Computed values

Q: What does r2SCAN+rVV10 give for an N atom (bonded to H and 2 Si, and to In of the surface) of intact adsorbed SiMe3(NHSiMe3) on clean InP(110) (coverage 0.68 per nm²)?
A: The bond length N-H is 1.03 Å, the bond length N-Si is 1.81 Å, the bond length N-In (to the surface) is 2.50 Å and the height above the adsorbate-free surface's top heavy atom is 1.7 Å.